Computed values

[hybrid DFT (HSE06)] α-Al2O3, Ir_Al center, charge +2, spin 1, about C1 symmetry, nucleus: Al with 6 O at 1.81 to 2.04 Å, 2.89 Å from the atom with the most spin (remark: the isotropic part lacks core polarization): ²⁷Al principal hyperfine constant Aii (smallest in magnitude) = 5.83 MHz, ²⁷Al principal hyperfine constant Aii (middle in magnitude) = 6.00 MHz, largest-magnitude principal value of the ²⁷Al hyperfine tensor = 9.42 MHz
[DFT (r2SCAN)] rhombohedral perovskite LaAlO3, Si_Al-H_i associate, charge 0, C1 symmetry, local vibrational mode: the 3rd highest of 3 (remark: may depend on the cell's size and k-points): fractional contribution of the defect's hydrogen atom to the kinetic energy of the mode = 0.92, modal KE fraction (O neighbour, 1.73 Å from defect Si) = 0.04, angle between the c axis and the displacement of the defect H atom = 42 degrees